r2SCAN predicts that the (101) facet of Zr<sub>4</sub>NiAg (P4/mcc) (4.1 Å thick) has a mean distance to the closest neighbouring atom of 2.624 Å, an extent of the slab's atomic coordinates along the surface normal of 2.651 Å and a minimum interatomic distance of 2.429 Å.

HSE06 predicts that a Se-for-P substitution in B<sub>5</sub>N<sub>2</sub>P<sub>2</sub>As (I-4m2) (x_Se = 25%) has a calculated largest gap near E<sub>F</sub> of 0.643 eV and a calculated highest occupied to lowest unoccupied eigenvalue gap of 0.000 eV.

EV93 predicts that an Ir-for-Co substitution (next to 9 Co and 3 Ni) in Co<sub>3</sub>Ni<sub>2</sub>Cu<sub>2</sub> (R3m) (x_Ir = 16.7%) has a density of states within about 0.4 eV of the Fermi energy of 1.011 states/eV per atom, a spin polarization near E<sub>F</sub> of -58.65 %, a net magnetic moment of the simulation cell (spin only) of 11.48 μB and a largest on-site spin moment of 1.765 μB.

HSE06 predicts that BeGePAs (Cc) has a calculated largest gap near E<sub>F</sub> of 1.414 eV and a calculated highest occupied to lowest unoccupied eigenvalue gap of 1.414 eV.

PBEsol gives V substituting for Sc in 2H-ScCuO2 (P63/mmc) (1 in 8) a ΔE<sub>sub</sub> of 3.71 eV.

HSE06 predicts that a Na-for-Ti substitution in ZrGa2-type TiAl<sub>2</sub> (on 1 of 12 sublattice sites) has a density of states within about 0.4 eV of the Fermi energy of 0.355 states/eV per atom.

PBEsol predicts that MgAlGaGeN<sub>4</sub> (Ima2) has a calculated energy gap of 0.66 eV.

LDA gives a Zn-for-Ga substitution in ordered In<sub>0.5</sub>Ga<sub>0.5</sub>Sn (P4/mmm) (on 1 of 8 sublattice sites) (remark: doubtful: the cells may differ in a second way, such as a distortion that only some of them made, so their differences needn't come from the stated change) a density of states within about 0.4 eV of the Fermi energy of 0.454 states/eV per atom.